First-principles data

crystal	space group	functional	result
AgBiVO5	P-1	r²SCAN shifted to the HSE06 gap	principal refractive index at 589 nm (14° from a) 5.50; refractive index (589 nm, 47° from c) 2.96; refractive index at 589 nm for light polarized at 30° to b 2.79
C15H12FN3O2	P-1	r²SCAN+rVV10	DOS effective mass md* of the conduction band 7.6 m_0; effective DOS Nc (T = 300 K) 5.3e+20 cm^-3; splitting between the lowest and second-lowest conduction bands 0.05 eV; effective mass (holes) 13 m_0; hole density-of-states effective mass 8.2 m_0; Nv at 300 K 5.9e+20 cm^-3
Ti2Pt2In	P4/mbm	r2SCAN meta-GGA	lightness (L*) 80; CIE a* 0.00; color parameter b* 3; CIELAB chroma C* 3
SrLa2SbN	P4/mmm	r²SCAN+rVV10	N(EF) 0.62 per eV per atom
TiNiCuZn	F-43m	r2SCAN meta-GGA	3d-projected electron count per Zn site in the occupied bands 9.9; centre of gravity of the occupied Zn 3d states with respect to the Fermi energy -7.28 eV
Mg3Ag4In	P4/mmm	r2SCAN meta-GGA	position of the reflectivity dip 750 nm; reflectance at the dip 52 %
HfZnPN	R-3m	r2SCAN meta-GGA	average QTAIM charge of Hf 2.35 e; average QTAIM charge of Zn 0.64 e; average QTAIM charge of P -1.24 e; average QTAIM charge of N -1.74 e
TiTaFe2	P4/mmm	r2SCAN meta-GGA	enthalpy of formation -0.1 eV/atom
SrCa8Bi6	R-3	r²SCAN+rVV10	cell volume per atom 36 Å^3/atom
BaZnOS	Cmcm	r2SCAN meta-GGA	VB1–VB2 splitting 0.27 eV
Pd2PtSe6	C2/m	r²SCAN+rVV10	enthalpy of formation -0.3 eV/atom
ScZr4Zn	C2/c	r2SCAN meta-GGA	imaginary part of the interband dielectric function at 0.5 eV 85; imaginary part of the interband dielectric function at 0.75 eV 71; imaginary part of the interband dielectric function at 1 eV 55; imaginary part of the interband dielectric function at 1.25 eV 43; imaginary part of the interband dielectric function at 1.5 eV 33; imaginary part of the interband dielectric function at 2 eV 23
PuVO5	C2/c	r²SCAN+U	2p-projected electron count per O site in the occupied bands 4.6; VBM-referenced center of mass of the occupied O 2p partial DOS -2.53 eV
TaW	Fd-3m	r2SCAN meta-GGA	plasma frequency 7.86 eV; Fermi-surface rms average of vF 7.39 ×10⁵ m/s; electrical resistivity times electron MFP 6.43 ×10⁻¹⁶ Ω m²
LaCu3Si	I4mm	r2SCAN meta-GGA	N(EF) 0.60 per eV per atom
C6H4N2O4	P21/c	r²SCAN+rVV10	bulk-to-shear modulus ratio 2.86; longitudinal sound velocity vL 3.66 km/s; transverse elastic wave velocity vt 1.79 km/s; Debye velocity 2.01 km/s; TD 278 K; minimal lattice thermal conductivity (k_min) 0.87 W/(m·K)